{"compound": "CrGaAl2", "space_group": "I4/mmm", "method": "DFT (PBEsol)", "DOS near E_F (about ±0.4 eV) [states/eV per atom]": 0.374, "maximum local spin moment [μ_B]": 1.659}
{"compound": "cubic IrCr2", "space_group": "Fd-3m", "system": "neutral Ir vacancy, 24-atom cell", "method": "r2SCAN-L", "DOS near E_F (about ±0.4 eV) [states/eV per atom]": 0.829}
{"compound": "tetragonal GaPt5Mg", "space_group": "P4/mmm", "system": "substitutional In impurity at the Ga site, 1 in 4", "method": "DFT (r2SCAN)", "DOS near E_F (about ±0.4 eV) [states/eV per atom]": 0.696}
{"compound": "Mg2GeO4", "space_group": "Imma", "method": "DFT (r2SCAN)", "enthalpy of formation [eV atom⁻¹]": -2.52}
{"compound": "cubic In3BN4", "space_group": "P-43m", "system": "substitutional Ge impurity at the B site, 1 in 8", "method": "vdW-DF3-opt2", "remark": "doubtful: it includes the strain energy of another functional's geometry", "energy of substitution [eV]": 0.31}
{"compound": "rhombohedral VB3(11-20) surface", "space_group": "R-3m", "system": "4.4 Å film", "method": "DFT (PBEsol)", "work function Φ [eV]": 4.88}
{"compound": "Cu3YSr2O6", "system": "thin (101)-oriented layer, about 11 Å thick (on the ordered crystal's own axes), with Ag for the outermost Cu", "method": "HSE12", "computed energy band gap [eV]": 0.00}
{"compound": "cubic RhSrKH6(110) surface", "space_group": "F-43m", "system": "5.4 Å film", "method": "rev-vdW-DF2", "E_vac − E_VBM [eV]": 4.92}
{"compound": "rhombohedral HgCd5Se6", "space_group": "R3", "system": "substitutional P impurity at the Se site (site 3 of 4), 1 in 12", "method": "DFT (r2SCAN)", "computed largest gap near E_F [eV]": 0.711, "computed energy gap between occupied and unoccupied states [eV]": 0.000}
{"compound": "orthorhombic MoTaSi(100) surface", "space_group": "Pnma", "system": "13.6 Å film", "method": "DFT (r2SCAN)", "average nearest-neighbor distance ⟨d_NN⟩ [Å]": 2.505, "z_max − z_min of the slab's atomic positions [Å]": 12.36, "smallest interatomic separation [Å]": 2.364}
{"compound": "monoclinic AgSbSeS2", "space_group": "Cm", "method": "vdW-DF3-opt1", "remark": "doubtful: it includes the strain energy of another functional's geometry", "enthalpy of formation [eV atom⁻¹]": -0.15}
{"compound": "C15 Cr2Nb", "system": "substitutional Bi impurity at the Cr site, 1 in 16", "method": "DFT (PBEsol)", "DOS near E_F (about ±0.4 eV) [states/eV per atom]": 1.017}
{"compound": "tetragonal In4Ir4Ba3", "space_group": "I-42m", "system": "neutral N at an interstitial site, 33-atom cell, from the pure elements", "method": "hybrid DFT (HSE06)", "remark": "doubtful: it includes the strain energy of another functional's geometry", "E_form [eV]": 0.72}
{"compound": "tetragonal Ru5TaSi4(110) surface", "space_group": "P4/mmm", "system": "4.1 Å film", "method": "r2SCAN+D3(BJ)-ATM+SOC", "work function Φ [eV]": 4.74}
{"compound": "Hf6NiSe2", "space_group": "P-62m", "method": "PET-OMat-S (machine-learned potential)", "compression modulus [GPa]": 120}
{"compound": "orthorhombic Co2Y7Te2", "space_group": "Imm2", "system": "substitutional P impurity at the Te site (8-fold site), 1 in 6", "method": "DFT-LDA", "remark": "doubtful: it includes the strain energy of another functional's geometry", "energy of substitution [eV]": 0.04}